{"compound": "Ga2O3 in the amorphous state", "system": "Ga atom (neighbours O at 1.84, 1.87, 1.95 and 2.31 Å; H at 1.67 Å; nearest metal Ga at 3.15 Å; 1.67 Å from the defect) at an O vacancy holding one H (charge +1; as H on metal; the missing O was bonded to 3 Ga; nearest metals Ga at 1.7 Å, Ga at 2.1 Å, Ga at 2.3 Å, Ga at 3.3 Å and Ga at 3.3 Å)", "method": "HSE06 ΔSCF on r²SCAN geometries", "remark": "not checked against measurements; a learned potential made the glass; without the cell's charged background, about 0.2 eV higher per unit of positive charge", "Ga 2p BE shift vs. mean Ga BE of the defect-free film [eV]": 0.21}
{"compound": "GaAs", "space_group": "F-43m", "system": "substitutional Si on the As site at the Ga core of the vacancy Frank partial, (111) stacking fault bounded by a 1/3⟨111⟩ partial running along ⟨110⟩, minimum-energy core found, linear defect density 1 per 16.0 Å", "method": "DFT (r2SCAN)", "shortest interatomic distance from Si in the bulk crystal (charge state -1) [Å]": 2.37, "Löwdin charge of Si in the bulk, charge state -1 [e]": -0.07}
{"compound": "Ge", "space_group": "Fd-3m", "system": "N replacing Ge at the 90° Lomer dislocation, Burgers vector 1/2⟨110⟩, line along ⟨110⟩, glide plane (001), core structure: 5/7 ring, one defect per 16.1 Å of line", "method": "DFT (r2SCAN)", "remark": "the crystal between the cell's cores is strongly sheared", "shortest interatomic distance from N in the bulk crystal (charge state +1) [Å]": 2.13, "Löwdin charge of N in the bulk, charge state +1 [e]": -0.63}
{"compound": "otherwise hydrogen-terminated 4H-SiC(11-20) surface", "system": "reaction SiH2(g) + CH3* → CH2(SiH3)* (insertion in a surface bond) at a surface Si atom, a neighbouring C is H-terminated, 1.07 nm² supercell", "method": "r²SCAN+rVV10", "Si–C interatomic distance for the new bond in the product structure [Å]": 1.87, "Si–H interatomic distance for the new bond in the product structure [Å]": 1.48}
{"compound": "acid attack by aqueous H3O⁺ on the silicon nitride model cluster Si(NHSiH3)(NH2)2-NH2 with hydrolysis of its Si–N bond", "system": "with 3 extra explicit water molecules and 1 M etchant, via an associative route", "method": "ωB97M-V/SMD//B3LYP-D4", "remark": "this method missed its lab check", "electronic energy of the addition intermediate Int2 relative to the separated-reactant asymptote [kJ/mol]": -95.5, "IM3 adduct electronic energy (vs. free reactants) [kJ/mol]": -85.1}
{"compound": "La2Si2O7 in the amorphous state", "system": "reaction Si-O + HF → Si-F + H-O of one molecule with one Si-O bond, a single typical 1.66 Å bond between the attacked Si (bound to 4 O) and the leaving O (bound to 2 Si, bond angle 118°)", "method": "transition-state theory on r²SCAN+rVV10", "remark": "not checked against measurements; a learned potential made the glass; other bonds change too; may be several orders of magnitude too high; the search is unsure in glasses with a metal; the highest of 2 saddles; rough, as the saddle's unstable mode wasn't resolved; the attacked bond doesn't fully break; no tunnelling or back reaction", "decadic logarithm of the rate in s⁻¹, normalised per bond, with the dissolved molecules in equilibrium with 1 bar of gas at 25 °C": -4.7}
{"compound": "hydroxylated α-Al2O3(0001), with 15.3 bridging OH per nm²", "system": "band of the bend of OH bonded to two Al and Ru (the 3rd highest in wavenumber of 3 such; 2 modes per cell) at the reacting site after the step O-H* + Ru(EtCp)2 → O-Ru(EtCp)* + EtCpH, 1.4 nm² cell", "method": "r²SCAN+rVV10", "remark": "the product may have lower forms", "relative weight of the specified vibration in the band [%]": 66}
{"compound": "cubic La2O3", "space_group": "Ia-3", "system": "substitutional Pt on the La site (PtLa), at the 24d position, 6 × O at ⟨d⟩ = 2.45 Å", "method": "DD-RSH-CAM", "no-phonon line energy for electron trapping by the defect in charge state 0 [eV]": 3.59, "relaxation energy for electron capture in charge state 0 [eV]": 1.57, "peak emission energy E_em for electron capture at charge 0 (if radiative) [eV]": 2.02, "emission FWHM at 300 K for electron capture in charge state 0 [eV]": 0.79}
{"compound": "amorphous In-Ga oxide (In:Ga = 1:1)", "system": "O atom (bonded to 1 In and 2 Ga; 3.51 Å from the defect) at interstitial H (charge +1; as a hydroxyl; nearest metals In at 2.7 Å, In at 2.7 Å, In at 2.8 Å, Ga at 3.0 Å and Ga at 3.4 Å)", "method": "DFT (r2SCAN)", "remark": "not checked against measurements; a learned potential made the glass; without the cell's charged background, about 0.2 eV higher per unit of positive charge; with the core hole its sign may differ", "O 1s binding energy shift in the initial-state approximation, relative to the O mean in the pristine film [eV]": 0.95, "ΔE_B(O 1s, initial state) with respect to the same site in the defect-free cell [eV]": 0.30}
{"compound": "(101) surface of α-cristobalite SiO2 with 4.9 NH2 groups per nm²", "system": "band of the rock of NH2 bonded to Si (mixed with the motion of the slab's own bonds; 7 modes per cell) at the reacting site before the step N-H* + HfCl4 → N-HfCl3* + HCl, A_cell = 1.6 nm²", "method": "HSE06-D3(BJ)", "remark": "such values missed their lab check in r2SCAN+rVV10; one of several forms of this termination", "harmonic freq. (intensity-weighted avg.) [cm⁻¹]": 925}
{"compound": "P21/c-phase Hf0.5Zr0.5O2 with 6.25% of the cation sites taken by Sc and 3.12% of the anion sites taken by H", "system": "zero pressure, one Hf15Zr15Sc2O62H2 SQS", "method": "hybrid DFT (HSE06)", "remark": "not checked against measurements", "ε_∞ (mean)": 4.38}
{"compound": "H interstitial in amorphous In-Ga-Mg-O (In:Ga:Mg = 1:1:1)", "method": "HSE06 (relaxed in HSE06)", "remark": "a learned potential made the glass; not checked against measurements", "σ of the lowest one-hop proton barrier to another O over sites, charge +1 [eV]": 0.30}
{"compound": "fluorine-terminated anatase TiO2(101) with 5.2 terminal and 5.2 bridging F atoms per square nanometre", "system": "surface Ti atom (bonded to 2 F and 4 O, and to O of the adsorbate; 1.4 Å below the adsorbate-free surface's top heavy atom) beside intact adsorbed iPrOH, adsorption density 0.86 nm⁻²", "method": "r²SCAN ΔSCF on r²SCAN+rVV10 geometries", "remark": "its lab check passed, but had no case like this; its calibration, in a metal, may not carry over; less sure, as electrons probably drifted into a level that the hole pulls down; functionals disagree widely; less sure for a transition metal in a compound", "binding energy E_b of the titanium 2p3/2 level with respect to the vacuum level of the surface without adsorbates (calibrated to one measured line) [eV]": 465.86}
{"compound": "tetragonal P42/nmc phase of HfO2 in which yttrium replaces 6.25% of the cations, filling consecutive cation planes normal to the polar phase's b axis one at a time, and 1.56% of the oxygen atoms are removed for charge balance", "system": "unstrained Hf30Y2O63 supercell", "method": "r²SCAN+rVV10", "remark": "this method missed its lab check; the tetragonal cell is distorted, and is tetragonal only on average; the cell is held, and may deform if free; functionals disagree widely", "orientationally averaged static dielectric constant, clamped cell": 77.7, "lowest principal static dielectric constant at constant strain": 19.8, "intermediate principal component of the static permittivity tensor (clamped)": 47.2, "maximum principal static dielectric constant, strain-clamped": 166.2}
{"compound": "ordered In0.25Al0.75As", "space_group": "P-43m", "system": "substitutional Ir on the Al site (IrAl), alloy with an ordered atomic arrangement", "method": "G₀W₀@r²SCAN + r²SCAN relaxation energies", "remark": "spin-orbit coupling matters here, and is left out; less sure for a partly filled d or f shell; a doubtful quasiparticle; not converged with the cell's size; not checked against measurements", "(0/+1) level relative to the valence band maximum [eV]": 0.83}
{"compound": "amorphous SiO2 on amorphous InGaZnO4", "system": "O atom (bonded to 1 O at 1.30 Å and 1 In at 2.37 Å with an angle of 121°; bonded to the added O; 3.8 Å into the amorphous InGaZnO4 from the interface) at interstitial O (charge +1; spin moment 1 μB; 2.7 Å into the amorphous InGaZnO4 from the interface) in a stack", "method": "hybrid DFT (HSE06)", "remark": "one small model of the interface; includes a wider rearrangement of the stack", "IAO atomic charge of oxygen in the electronic ground state [e]": -0.25}